DFT results

1. gaseous BCl2(SMe), name: dichloro(methanethiolato)borane: binary-encounter-Bethe (BEB) theory on Hartree-Fock orbitals with an ωB97M-V threshold (remark: not checked against measurements) peak total electron-impact ionization cross section 13.8 Å², electron energy at the peak of the ionization cross section 70 eV
2. gaseous Mo(iPrCp)2H2, name: dihydridobis(isopropylcyclopentadienyl)molybdenum: binary-encounter-Bethe (BEB) theory on Hartree-Fock orbitals with an ωB97M-V threshold (remark: not checked against measurements; Hartree-Fock's electronic state may differ from DFT's) peak total electron-impact ionization cross section 44.0 Å², electron energy at the peak of the ionization cross section 72 eV
3. gaseous BF3(thf), name: trifluoro(tetrahydrofuran)boron: binary-encounter-Bethe (BEB) theory on Hartree-Fock orbitals with an ωB97M-V threshold (remark: not checked against measurements) peak total electron-impact ionization cross section 14.3 Å², electron energy at the peak of the ionization cross section 98 eV
4. gaseous MoMeF, name: fluoro(methyl)molybdenum: binary-encounter-Bethe (BEB) theory on Hartree-Fock orbitals with an ωB97M-V threshold (remark: not checked against measurements; Hartree-Fock's electronic state may differ from DFT's) peak total electron-impact ionization cross section 8.97 Å², electron energy at the peak of the ionization cross section 80 eV
5. gaseous CoHCl2, name: dichlorohydridocobalt: binary-encounter-Bethe (BEB) theory on Hartree-Fock orbitals with an ωB97M-V threshold (remark: not checked against measurements; Hartree-Fock's electronic state may differ from DFT's) peak total electron-impact ionization cross section 9.26 Å², electron energy at the peak of the ionization cross section 76 eV
6. gaseous NiBr2, name: nickel dibromide: binary-encounter-Bethe (BEB) theory on Hartree-Fock orbitals with an ωB97M-V threshold (remark: not checked against measurements; Hartree-Fock's electronic state may differ from DFT's) peak total electron-impact ionization cross section 10.5 Å², electron energy at the peak of the ionization cross section 66 eV
7. gaseous GeMe3(OSiMe3), name: trimethyl(trimethylsiloxy)germane: binary-encounter-Bethe (BEB) theory on Hartree-Fock orbitals with an ωB97M-V threshold (remark: not checked against measurements) peak total electron-impact ionization cross section 24.8 Å², electron energy at the peak of the ionization cross section 74 eV
8. gaseous Fe(C4H6)(CO), name: (butadiene)(carbonyl)iron: binary-encounter-Bethe (BEB) theory on Hartree-Fock orbitals with an ωB97M-V threshold (remark: not checked against measurements; Hartree-Fock's electronic state may differ from DFT's; spin-contaminated) peak total electron-impact ionization cross section 14.5 Å², electron energy at the peak of the ionization cross section 85 eV
9. gaseous Nb(NH2)3, name: triamidoniobium: binary-encounter-Bethe (BEB) theory on Hartree-Fock orbitals with an ωB97M-V threshold (remark: not checked against measurements; Hartree-Fock's electronic state may differ from DFT's) peak total electron-impact ionization cross section 13.3 Å², electron energy at the peak of the ionization cross section 74 eV
10. gaseous RuI2(CO)2, name: dicarbonyldiiodoruthenium: binary-encounter-Bethe (BEB) theory on Hartree-Fock orbitals with an ωB97M-V threshold (remark: not checked against measurements; Hartree-Fock's electronic state may differ from DFT's) peak total electron-impact ionization cross section 19.4 Å², electron energy at the peak of the ionization cross section 67 eV
11. gaseous Ni(CO)2(OH2), name: aquadicarbonylnickel: binary-encounter-Bethe (BEB) theory on Hartree-Fock orbitals with an ωB97M-V threshold (remark: not checked against measurements; its ionization threshold is unsure; Hartree-Fock's electronic state may differ from DFT's) peak total electron-impact ionization cross section 11.0 Å², electron energy at the peak of the ionization cross section 108 eV
12. gaseous Ru(PhEt)(cod), name: (1,5-cyclooctadiene)(ethylbenzene)ruthenium: binary-encounter-Bethe (BEB) theory on Hartree-Fock orbitals with an ωB97M-V threshold (remark: not checked against measurements; Hartree-Fock's electronic state may differ from DFT's) peak total electron-impact ionization cross section 43.9 Å², electron energy at the peak of the ionization cross section 74 eV
13. gaseous RuClBr, name: bromochlororuthenium: binary-encounter-Bethe (BEB) theory on Hartree-Fock orbitals with an ωB97M-V threshold (remark: not checked against measurements; Hartree-Fock's electronic state may differ from DFT's) peak total electron-impact ionization cross section 11.6 Å², electron energy at the peak of the ionization cross section 68 eV
14. gaseous Si(NCO)4, name: tetrakis(isocyanato)silane: binary-encounter-Bethe (BEB) theory on Hartree-Fock orbitals with an ωB97M-V threshold (remark: not checked against measurements) peak total electron-impact ionization cross section 17.4 Å², electron energy at the peak of the ionization cross section 96 eV
15. gaseous IrCp(CO)2, name: dicarbonyl(cyclopentadienyl)iridium: binary-encounter-Bethe (BEB) theory on Hartree-Fock orbitals with an ωB97M-V threshold (remark: not checked against measurements; Hartree-Fock's electronic state may differ from DFT's) peak total electron-impact ionization cross section 20.6 Å², electron energy at the peak of the ionization cross section 82 eV
16. gaseous MoH(CO)3, name: tricarbonylhydridomolybdenum: binary-encounter-Bethe (BEB) theory on Hartree-Fock orbitals with an ωB97M-V threshold (remark: not checked against measurements; Hartree-Fock's electronic state may differ from DFT's) peak total electron-impact ionization cross section 13.2 Å², electron energy at the peak of the ionization cross section 86 eV
17. gaseous NiI(NH2), name: amidoiodonickel: binary-encounter-Bethe (BEB) theory on Hartree-Fock orbitals with an ωB97M-V threshold (remark: not checked against measurements; Hartree-Fock's electronic state may differ from DFT's) peak total electron-impact ionization cross section 10.9 Å², electron energy at the peak of the ionization cross section 64 eV
18. gaseous CuCl(PMe3), name: chloro(trimethylphosphine)copper: binary-encounter-Bethe (BEB) theory on Hartree-Fock orbitals with an ωB97M-V threshold (remark: not checked against measurements; its ionization threshold is unsure; Hartree-Fock's electronic state may differ from DFT's) peak total electron-impact ionization cross section 17.2 Å², electron energy at the peak of the ionization cross section 82 eV
19. gaseous FeOBr2, name: dibromooxoiron: binary-encounter-Bethe (BEB) theory on Hartree-Fock orbitals with an ωB97M-V threshold (remark: not checked against measurements; its ionization threshold is unsure; Hartree-Fock's electronic state may differ from DFT's) peak total electron-impact ionization cross section 11.2 Å², electron energy at the peak of the ionization cross section 71 eV
20. gaseous Zn(nBu), name: butylzinc: binary-encounter-Bethe (BEB) theory on Hartree-Fock orbitals with an ωB97M-V threshold (remark: not checked against measurements) peak total electron-impact ionization cross section 14.1 Å², electron energy at the peak of the ionization cross section 72 eV
21. gaseous NbEtF4, name: ethyltetrafluoroniobium: binary-encounter-Bethe (BEB) theory on Hartree-Fock orbitals with an ωB97M-V threshold (remark: not checked against measurements; Hartree-Fock's electronic state may differ from DFT's) peak total electron-impact ionization cross section 11.9 Å², electron energy at the peak of the ionization cross section 104 eV
22. gaseous SiMe3Et, name: ethyltrimethylsilane: binary-encounter-Bethe (BEB) theory on Hartree-Fock orbitals with an ωB97M-V threshold (remark: not checked against measurements) peak total electron-impact ionization cross section 17.6 Å², electron energy at the peak of the ionization cross section 72 eV
23. gaseous GeOI2, name: diiodooxogermanium: binary-encounter-Bethe (BEB) theory on Hartree-Fock orbitals with an ωB97M-V threshold (remark: not checked against measurements) peak total electron-impact ionization cross section 13.6 Å², electron energy at the peak of the ionization cross section 63 eV
24. gaseous GeMe3(NHMe), name: trimethyl(methylamino)germane: binary-encounter-Bethe (BEB) theory on Hartree-Fock orbitals with an ωB97M-V threshold (remark: not checked against measurements) peak total electron-impact ionization cross section 17.5 Å², electron energy at the peak of the ionization cross section 72 eV
25. gaseous AlMe(OAc), name: (acetato)(methyl)aluminium: binary-encounter-Bethe (BEB) theory on Hartree-Fock orbitals with an ωB97M-V threshold (remark: not checked against measurements) peak total electron-impact ionization cross section 12.5 Å², electron energy at the peak of the ionization cross section 77 eV
26. gaseous RuH(PF3)4, name: hydridotetrakis(trifluorophosphine)ruthenium: binary-encounter-Bethe (BEB) theory on Hartree-Fock orbitals with an ωB97M-V threshold (remark: not checked against measurements; Hartree-Fock's electronic state may differ from DFT's) peak total electron-impact ionization cross section 23.6 Å², electron energy at the peak of the ionization cross section 112 eV
27. gaseous Co(SiH3)(CO)2, name: dicarbonyl(silyl)cobalt: binary-encounter-Bethe (BEB) theory on Hartree-Fock orbitals with an ωB97M-V threshold (remark: not checked against measurements; its ionization threshold is unsure; Hartree-Fock's electronic state may differ from DFT's; a ground state's spin is unsure) peak total electron-impact ionization cross section 12.1 Å², electron energy at the peak of the ionization cross section 82 eV
28. gaseous ReO2Cl, name: chlorodioxorhenium: binary-encounter-Bethe (BEB) theory on Hartree-Fock orbitals with an ωB97M-V threshold (remark: not checked against measurements; Hartree-Fock's electronic state may differ from DFT's) peak total electron-impact ionization cross section 9.21 Å², electron energy at the peak of the ionization cross section 88 eV
29. gaseous InMe3(OH2), name: aquatrimethylindium: binary-encounter-Bethe (BEB) theory on Hartree-Fock orbitals with an ωB97M-V threshold (remark: not checked against measurements) peak total electron-impact ionization cross section 16.1 Å², electron energy at the peak of the ionization cross section 75 eV
30. gaseous RhCp(SMe2), name: (cyclopentadienyl)(dimethyl sulfide)rhodium: binary-encounter-Bethe (BEB) theory on Hartree-Fock orbitals with an ωB97M-V threshold (remark: not checked against measurements; Hartree-Fock's electronic state may differ from DFT's; a ground state's spin is unsure) peak total electron-impact ionization cross section 26.7 Å², electron energy at the peak of the ionization cross section 72 eV
31. gaseous CrO2F2, name: difluorodioxochromium: binary-encounter-Bethe (BEB) theory on Hartree-Fock orbitals with an ωB97M-V threshold (remark: not checked against measurements; its ionization threshold is unsure; Hartree-Fock's electronic state may differ from DFT's) peak total electron-impact ionization cross section 6.76 Å², electron energy at the peak of the ionization cross section 120 eV
32. gaseous ZrOBr, name: bromooxozirconium: binary-encounter-Bethe (BEB) theory on Hartree-Fock orbitals with an ωB97M-V threshold (remark: not checked against measurements; Hartree-Fock's electronic state may differ from DFT's) peak total electron-impact ionization cross section 10.2 Å², electron energy at the peak of the ionization cross section 66 eV